| compound | system | theory | remark | result |
|---|---|---|---|---|
| unsupported (010) thin film of β-phase (C2/m) Ga₂O₃ with a thickness of 10 cation layers | pristine surface, indexed using lattice parameters 12.2, 3.0 and 5.8 Å | r2SCAN+rVV10 | not checked against measurements | eff. coordination no., cation layer 1 from the surface, avg. of both faces 4.3; eff. coordination no., cation layer 2 from the surface, avg. of both faces 4.5; eff. coordination no., cation layer 3 from the surface, avg. of both faces 4.8; eff. coordination no., cation layer 4 from the surface, avg. of both faces 4.9; eff. coordination no., cation layer 5 from the surface, avg. of both faces 4.9 |
| a free-standing (001) film of 6 cation layers cut from monoclinic (P21/c) HfO2 | at +3% biaxial strain, bare | r2SCAN+rVV10 | not checked against measurements | eff. coordination no., cation layer 1 from the surface, avg. of both faces 4.9; eff. coordination no., cation layer 2 from the surface, avg. of both faces 6.0; eff. coordination no., cation layer 3 from the surface, avg. of both faces 6.3 |
| freestanding (111)-oriented monoclinic ZrO₂ (P21/c) thin film with a thickness of 5 cation layers | uncovered surfaces, 1×2 periodic cell | r2SCAN+rVV10 | not checked against measurements | eff. coordination no., cation layer 1 from the surface, avg. of both faces 5.5; eff. coordination no., cation layer 2 from the surface, avg. of both faces 6.7; eff. coordination no., cation layer 3 from the surface, avg. of both faces 6.7 |
| free-standing (100) film of 5 cation layers cut from body-centred tetragonal (P42/mnm) GaN | pristine surface, indexed using lattice parameters 5.5, 5.5 and 3.2 Å | r2SCAN+rVV10 | not checked against measurements | eff. coordination no., cation layer 1 from the surface, avg. of both faces 3.4; eff. coordination no., cation layer 2 from the surface, avg. of both faces 3.9; eff. coordination no., cation layer 3 from the surface, avg. of both faces 4.0 |
| free-standing α-Al₂O₃(011̄2) slab (corundum, R3̄c) with 8 cation layers | hkl in the 4.8 × 4.8 × 13.0 Å cell setting, O → 2 F substitution at a coverage of 1 per 24 Å² on each surface | r2SCAN+rVV10 | not checked against measurements | eff. coordination no., cation layer 1 from the surface, avg. of both faces 4.7; eff. coordination no., cation layer 2 from the surface, avg. of both faces 5.8; eff. coordination no., cation layer 3 from the surface, avg. of both faces 5.8; eff. coordination no., cation layer 4 from the surface, avg. of both faces 5.8 |
| t-Hf₀.₅Zr₀.₅O₂ (101) slab in vacuum (P42/nmc, 6 cation layers) | hkl relative to a 3.6 Å × 3.6 Å × 5.2 Å cell, alternating Hf and Zr cation planes, unpassivated | r2SCAN+rVV10 | not checked against measurements | eff. coordination no., cation layer 1 from the surface, avg. of both faces 6.1; eff. coordination no., cation layer 2 from the surface, avg. of both faces 7.0; eff. coordination no., cation layer 3 from the surface, avg. of both faces 6.9 |
| brookite TiO₂(100) (Pbca, free-standing slab, 6 cation layers) | top and bottom surfaces each with 1 HCl added per 28 Å², Miller indices of the 9.2 × 5.4 × 5.1 Å cell | r2SCAN+rVV10 | not checked against measurements | eff. coordination no., cation layer 1 from the surface, avg. of both faces 5.0; eff. coordination no., cation layer 2 from the surface, avg. of both faces 5.8; eff. coordination no., cation layer 3 from the surface, avg. of both faces 5.8 |
| freestanding (001)-oriented rutile SnO₂ (P42/mnm) film 5 cation layers thick | clean surface | r2SCAN+rVV10 | not checked against measurements | eff. coordination no., cation layer 1 from the surface, avg. of both faces 4.0; eff. coordination no., cation layer 2 from the surface, avg. of both faces 5.9; eff. coordination no., cation layer 3 from the surface, avg. of both faces 6.0 |
| a free-standing (11-20) film of 5 cation layers cut from wurtzite (P63mc) AlN | bare | r2SCAN+rVV10 | not checked against measurements | eff. coordination no., cation layer 1 from the surface, avg. of both faces 3.0; eff. coordination no., cation layer 2 from the surface, avg. of both faces 4.0; eff. coordination no., cation layer 3 from the surface, avg. of both faces 4.0 |